Computed values

A Se-for-I substitution (SeI) (site 1 of 2) in RbKSr2I6 (space group R3, no. 146) (1 of 18 replaced) was studied in mBJ, where its total spin magnetic moment of the cell equals 1 μB and its maximum spin magnetic moment on a single atom equals 0.595 μB.
A Ba-for-La substitution (BaLa) in La2YLuO6 (space group P21/c, no. 14) (1 of 8 replaced) was studied in PBEsol (remark: doubtful), where its total spin magnetic moment of the cell equals 0.871 μB and its maximum spin magnetic moment on a single atom equals 0.066 μB.
Within PBEsol, a Sb-for-P substitution (SbP) in U2PN2 (space group P-3m1, no. 164) (1 of 6 replaced) (remark: doubtful) is found to have a total spin magnetic moment of the cell of 10.67 μB.
Within r2SCAN0, C substituting for P (site 2 of 2) in InGa2PAs2 (space group P3m1) (1 in 8) (remark: doubtful) is found to have a total spin magnetic moment of the cell of 0.000 μB and a maximum spin magnetic moment on a single atom of 0.000 μB.